1. HfNbSiN (#160): GAM (remark: doubtful: it relaxed to a cell whose proportions differ from the given one's by over 8%) heat of formation -0.48 eV/atom
2. ScCu₂Al₃ (#191): PET-OMat-S (machine-learned potential) heat of formation -0.33 eV/atom
3. delta-AuSn: OFR2 heat of formation -0.17 eV/atom [observed: formation enthalpy = -30.5 kJ/mol (hexagonal, 298 K)]
4. Tl₂PdCl₃Br (#38): WC (remark: doubtful: it includes the strain energy of another functional's geometry) heat of formation -0.78 eV/atom